Simulation summary

TiP4 (space group C2/c); r2SCAN; ρλ along the worst axis 80.3 ×10⁻¹⁶ Ω m²
CaPtAs (space group I41md); r2SCAN; ρλ along the worst axis 52.0 ×10⁻¹⁶ Ω m²